First-principles data

## IrRbS2 [R-3m, no. 166]
PET-OMAD-S (machine-learned potential) results
stiffness matrix element C44: 38.37 GPa
Poisson's ratio (Hill): 0.275
longitudinal sound velocity v_l (polycrystalline): 4.429 km/s
polycrystalline transverse sound velocity: 2.469 km/s
θ_D^el: 299.0 K

## CsK2RbSb2Zn [R3m, no. 160]
PET-OMat-S (machine-learned potential) results
stiffness matrix element C44: 0.52 GPa
Poisson's ratio (Hill): 0.382
longitudinal sound velocity v_l (polycrystalline): 2.174 km/s
polycrystalline transverse sound velocity: 0.951 km/s
θ_D^el: 87.68 K